Simulation summary

Task: estimate the r2SCAN meta-GGA result for a neutral Nb-on-Hf antisite in Hf2TiNbSi8 (space group C222) (36-atom cell).
Answer: mean outward shift of the defect site's first shell of neighbours -0.024 Å and largest shift of a host atom 0.032 Å

Q: What does HSE06 hybrid DFT give for the V_Sn (q = 0) defect (site 1 of 2) in Sn2F3Cl (space group P2_13) (periodic cell with 24 atoms)?
A: The mean outward shift of the defect site's first shell of neighbours is -0.059 Å and the largest shift of a host atom is 1.270 Å.